Na3AlCSe (Ima2, no. 46) / WC / mean electron mass: 0.17 electron masses
La2LuAlO6 (C2/m, no. 12), -2.4% uniaxial strain along [010] / GGA-PBEsol / mean electron mass: 1.15 electron masses